| formula | case | functional | minimum Nb–O interatomic distance in charge state -4 [Å] | Δr(Nb) from the lattice site, q = -4 [Å] | minimum Nb–O interatomic distance in charge state -5 [Å] | Δr(Nb) from the lattice site, q = -5 [Å] |
|---|---|---|---|---|---|---|
| zircon-type HfSiO4 | Nb atom occupying a Si lattice site (Nb(Si)) | DFT-HSE06 | 1.98 | 0.45 | 2.01 | 0.51 |